DFT results

[r2SCAN+rVV10] monoclinic PtRh₂Se₅ [C2/c]: net spin moment = 0.00 μ_B/atom
[DFT-r2SCAN] tetragonal TiCo₂Pt [P4/mmm]: calculated density = 11.61 g/cm³, cohesion energy = 5.45 eV per atom, total DOS at the Fermi energy = 0.56 per eV per atom
[r2SCAN+U] Ni2WO5 [P-1]: calculated Eg (direct) = 2.26 eV
[r2SCAN+U] Co2IrO4 [Pmn21]: maximum magnetic moment on an individual atom = 2.44 μB, spontaneous magnetization = 0.00 T, absolute spin polarisation at the Fermi level = 0.00 %, energy change from FM to the most stable non-FM ordering = -88 meV per magnetic atom
[DFT-r2SCAN] orthorhombic MoMn₂C₂ [Cmcm], (1 3 0) surface plane: work function = 4.30 eV
[DFT-r2SCAN] monoclinic Ag₂PtZrO₅ [C2/m]: calculated density = 6.86 g/cm³, decomposition energy ΔEd (compound minus competing phases) = 156 meV atom⁻¹, cohesion energy = 4.83 eV per atom
[DFT-r2SCAN] SrGa2Si4 [Cmc21], no spin: formation energy = -0.23 eV per atom
[DFT-HSE06] tetragonal K₃OsNb₂O₉ [P4/mmm]: calculated band gap = 1.81 eV